compound	symmetry	system	method	remark	result	measured
Si	-	Mg at an interstitial site	DD-RSH-CAM	a lower state may be missing; a less sure level; may be too deep; this method missed its lab check	transition level above valence band (+2/+1) 0.68 eV; transition level below conduction band (+2/+1) 0.41 eV	Si (Fd-3m): defect level below the conduction band 0.107 eV (for Mg, interstitial double donor, neutral Mg0, approximate), defect level below the conduction band 256 meV (single crystal, for Mg, interstitial double donor, singly ionized Mg+ (+/2+), optical absorption)
HfO2/Si(001) interface with a nearby oxygen vacancy	-	0.3 Å into the amorphous HfO2 from interface 1, the upper (001) face of Si against HfO2, total charge 0, reaction: among the atoms of the O vacancy + H2, a step that breaks Si-H, Si-H and O-Hf and forms Si-H and Si-H	HSE06	one path at one site in one model; a more direct path may be much lower; not checked against measurements	forward barrier 1.16 eV; reverse barrier 0.85 eV	-
a-Al2O3 with a surface OH coverage of 7.2 per nm²	-	reaction O-[C4H12NSi]* + Hf(NMe2)4 → O-Hf(NMe2)3* + [C4H12NSi]NMe2 (Hf(NMe2)4 = tetrakis(dimethylamido)hafnium) at a full inhibitor layer of bis(dimethylamino)dimethylsilane (bound by SiMe2(NMe2)2 + H* → SiC4H12N* + C2H7N; 1.8 per nm²), less one molecule per cell,, lateral cell area 1.11 nm², under 10 Pa of gas	transition-state theory on HSE06-D3(BJ)//r²SCAN+rVV10	not checked against measurements; crowded by its periodic images; from a constrained structure, not a true saddle; one patch of a glass that a learned potential made; the slab has a lower form; with estimated vibrations	log10 of the rate constant of the reaction from the adsorbed state in s⁻¹ (250 °C) -3.8	-
hexagonal LaGa2	P6/mmm, #191	r²SCAN geometry	r²SCAN with spin–orbit coupling + Boltzmann transport with a constant mean free path	the same calculation in r2SCAN missed its lab check; the lattice has imaginary phonons at 295 K in one or more functionals; a component's sign depends on the scattering that is assumed	ordinary weak-field Hall coefficient at 295 K (negative if electron-like) (field along a) 1.16 ×10⁻¹⁰ m³/C; ordinary weak-field Hall coefficient at 295 K (negative if electron-like) (field along c) -1.19 ×10⁻¹⁰ m³/C; ordinary weak-field Hall coefficient at 295 K (negative if electron-like) (averaged over directions) 0.378 ×10⁻¹⁰ m³/C	-
M-phase (P21/c) HfO2 (011) film with 8 layers of metal ions and vacuum on both sides	-	surface cell: 1 × 2, adsorbates: none	r²SCAN+rVV10	this method missed its lab check	change from the bulk in the spacing between cation layers 1 and 2 (counted from the surface, mean of both faces) -17.7 %; change from the bulk in the spacing between cation layers 2 and 3 (counted from the surface, mean of both faces) 6.2 %; change from the bulk in the spacing between cation layers 3 and 4 (counted from the surface, mean of both faces) -3.4 %; change from the bulk in the spacing between cation layers 4 and 5 (counted from the surface, mean of both faces) 1.7 %	-
gaseous Li(OAc)	-	name: (acetato)lithium	CCSD(T)//ωB97X-D3(BJ)	not checked against measurements	vertical ionization energy 10.11 eV; adiabatic ionization energy 9.18 eV	-
dissociation of adsorbed NH2CH2CH2NH into adsorbed NH2CH2CH2N and H on the Al/Ni-terminated NiAl(110) surface	-	-	harmonic transition-state theory on r²SCAN+rVV10//rev-vdW-DF2	the same calculation in rev-vdW-DF2 missed its lab check on barriers	log10 of the forward rate constant in s⁻¹ (200 °C) 4.0; log10 of the forward rate constant in s⁻¹ (300 °C) 5.7; log10 of the forward rate constant in s⁻¹ (400 °C) 6.8; log10 of the backward rate constant in s⁻¹ (300 °C, per site at unit coverages) 1.5	-
amorphous In-Ga oxide (In:Ga = 1:1)	-	H atom (neighbours Ga at 1.98 Å (which has 3 O); nearest O at 2.51 and 2.60 Å; H at 0.843 Å) at an O vacancy holding two H (charge +1; as H2; the missing O was bonded to 3 Ga; nearest metals Ga at 1.8 Å, Ga at 2.2 Å, Ga at 2.3 Å, Ga at 3.3 Å and In at 3.4 Å)	r²SCAN	not checked against measurements; a learned potential made the glass; it may ionize in a larger cell; this form is never the stable one in HSE06	isotropic ¹H hyperfine coupling 48.6 MHz; principal ¹H hyperfine value (smallest in size) 32.0 MHz; principal ¹H hyperfine value (middle in size) 33.8 MHz; principal ¹H hyperfine value (largest in size) 79.9 MHz	-
InGaZnO4 in a low-density amorphous state at 5.53 g/cm³	-	O atom (bonded to 1 In, 1 Ga and 1 Zn; 2.73 Å from the defect) at an O vacancy holding one H (charge +1; as H on metal; the missing O was bonded to 1 In and 2 Ga; nearest metals Ga at 1.8 Å, Ga at 1.8 Å, In at 2.2 Å, Zn at 3.4 Å and In at 3.4 Å)	HSE06 on r²SCAN geometries	such values missed their lab check; a learned potential made the glass	quadrupole coupling C_Q of ¹⁷O 5.98 MHz	-
Mo (110), bare	-	reaction SiMe3(NHSiMe3) → hmds* + H* (by N-H scission; SiMe3(NHSiMe3) = hexamethyldisilazane), surface cell area 1.12 nm²	RPBE//r²SCAN+rVV10	not checked against measurements	reaction energy (from the separated reactants to the adsorbed products) 0.99 eV	-
gaseous MeSH	-	name: methanethiol	ωB97X-D3(BJ)	-	C-H bond length 1.090 Å; C-S distance 1.809 Å; S-H bond length 1.338 Å	-
OH-terminated amorphous SiO2 (4.1 OH nm⁻²)	-	band of the Si-O stretch of OH bonded to Si (mixed with the motion of the slab's own bonds; 4 modes per cell) at the reacting site before the step O-H* + Hf(NEtMe)4 → O-Hf(NEtMe)3* + HNEtMe, 1.5 nm² surface cell	r²SCAN+rVV10	such values missed their lab check in r2SCAN+rVV10; one small patch, and a learned potential made the glass	harmonic wavenumber of the band's lowest mode 917 cm-1; harmonic wavenumber of the band's highest mode 998 cm-1; harmonic wavenumber (as seen by a field normal to the surface) 992 cm-1; harmonic wavenumber (as seen by a field parallel to the surface) 952 cm-1	-
bare (111)-oriented copper surface	-	ordered monolayer of the phosphonic acid C12H27O3P (R-PO(OH)2 → RPO3* + H2, R = dodecyl), 5.21 molecules per square nanometre, with 2 in the computational cell	BEEF-vdW on rev-vdW-DF2 geometries	not checked against measurements; includes a rearrangement of the surface; without spin, though the layer may be magnetic	reaction energy per molecule (from the uncoated surface and the gas, negative if favourable) -0.50 eV	-
gas-phase dissociative ionization e⁻ + SnCl4(py) → SnCl4 + pyridine⁺ + 2 e⁻	-	py: pyridine	ωB97M-V//ωB97X-D3(BJ)	not checked against measurements	thermochemical threshold energy at 0 K 9.79 eV	-
O vacancy near the amorphous Al2O3/amorphous In3GaZn2O8 interface	-	6.6 Å into the amorphous In3GaZn2O8 from interface 2, total charge +1, reaction: H in the O vacancy → the vacancy + H on a nearby anion	HSE06 + transition-state theory with a kT/h prefactor	one path at one site in one model; not checked against measurements	log10 of the zero-point-corrected forward rate per second (at 125 °C) 2.9; log10 of the zero-point-corrected forward rate per second (at 400 °C) 7.2	-
Hf-doped SrTiO3 perovskite (1 Hf replacing Ti per 4 f.u.)	-	(001) layer biaxially strained by -2%, P4 space group, pseudocubic a axis no longer than b	PBEsol	not checked against measurements; for one orientation of the dopants	lattice constant a 3.863 Å; lattice constant b 3.863 Å; lattice constant c 4.032 Å; volume per formula unit 60.17 Å³; mean bond angle at the anions that join octahedra 167.4 degrees	-
gas-phase reaction Ag(hfac)(PMe3) → Ag(hfac) + PMe3	-	hfac: hexafluoroacetylacetonato	PBE0-D3(BJ)	not checked against measurements	bond dissociation enthalpy at 298 K 176.1 kJ/mol; reaction entropy at 298 K and 1 bar 149 J/(mol K)	-
Ir(111), with a quarter layer of O in fcc hollows (2×2)	-	reaction Pt(MeCp)Me3 → C9H15Pt* + H* (dissociative adsorption), 1.02 nm² cell	transition-state theory on rev-vdW-DF2//r²SCAN+rVV10	r2SCAN+rVV10 missed its lab check on barriers	log10 of the rate constant of crossing the barrier in s⁻¹ (from the adsorbed state, 100 °C) 1.1; log10 of the rate constant of crossing the barrier in s⁻¹ (from the adsorbed state, 200 °C) 3.6; log10 of the rate constant of crossing the barrier in s⁻¹ (from the adsorbed state, 300 °C) 5.2; log10 of the rate constant of crossing the barrier in s⁻¹ (from the adsorbed state, 400 °C) 6.3	-
gas-phase dissociation IrMe(CO)4⁻ → Ir(CO)4 + CH3⁻	-	-	ωB97M-V//ωB97X-D3(BJ)	not checked against measurements	dissociation energy at 0 K 2.75 eV	-
CuInP2S6-type monolayer of CuInP2Se6 at the transition state of uniform polarization reversal	-	the polar form is taken with its dipole pointing up, doped by two symmetric gates, carriers at 300 K, atoms held fixed	PBEsol	not checked against measurements	electronic free energy relative to its polar form with 10×10¹³ holes per cm² -93.85 meV per 10-atom cell; electronic free energy relative to its polar form with 3×10¹³ holes per cm² 14.25 meV per 10-atom cell; electronic free energy relative to its polar form with 1×10¹³ holes per cm² 46.89 meV per 10-atom cell; electronic free energy relative to its polar form with no carriers 63.37 meV per 10-atom cell; electronic free energy relative to its polar form with 1×10¹³ electrons per cm² 62.35 meV per 10-atom cell; electronic free energy relative to its polar form with 3×10¹³ electrons per cm² 57.49 meV per 10-atom cell	-
isolated Mn⁰–Ag⁰ atom pair	-	lowest state found, referenced to the free atoms	scalar-relativistic ωB97M-V	not checked against measurements	interaction energy (1.2 Å apart) 55.77 eV; interaction energy (1.3 Å apart) 37.16 eV; interaction energy (1.4 Å apart) 24.77 eV; interaction energy (1.5 Å apart) 16.52 eV; interaction energy (1.6 Å apart) 10.61 eV; interaction energy (1.8 Å apart) 4.128 eV	-
Si30C10O55H30 supercell representing OSG (SiCOH) with 1 terminal methyl per 3 Si	-	one H2O molecule, single-cell bottleneck, center-to-nearest-atom distance 0.85 Å in the pristine glass, closest approach 1.95 Å between H and O	PBE0-D3(BJ) on r²SCAN+rVV10 geometries	not checked against measurements; the glass is a bond-switching model; a lower path may be missing	barrier to permeation (highest point of the easiest path through the glass, relative to the free gas) 0.12 eV; barrier to diffusion (highest point of the easiest path through the glass, relative to the lowest site) 0.57 eV	-
the gas-phase dissociation ZrCl2(NH2)2 → ZrCl(NH2)2 + Cl	-	-	B2GP-PLYP-D3(BJ)//ωB97X-D3(BJ)	not checked against measurements	bond dissociation energy at 0 K 5.13 eV	-
gas-phase dissociative electron attachment e⁻ + InCl2(OPh) → InCl(OPh) + Cl⁻	-	-	B2GP-PLYP-D3(BJ)//ωB97X-D3(BJ)	not checked against measurements	thermochemical threshold energy at 0 K 0.08 eV	-